Simulation summary

According to r²SCAN, CuHfIn [P-62m] (ε_biax = +1% in the (0001) plane) has an a of 6.873 Å, a c-axis length of 3.985 Å, a mass density of 10.90 g/cm3, a ⟨d_NN⟩ of 2.694 Å, a shortest bond length from Hf to its first coordination sphere of 2.869 Å and a maximum distance from Hf to its first-shell neighbors of 3.574 Å.